First-principles data

DFT (LDA) run on Ni2In-type CaH2 (P63/mmc), started as Cmcm finished: total energy with respect to the Pnma structure = 37.56 meV per atom